Calculations on Hf2Ti3Ir in R-3m with PBEsol yield a volume of 17 Å³/atom.
Calculations on Br₆K₂LaRb in R3, No. 146 with r2SCAN yield a volume of 42 Å³/atom.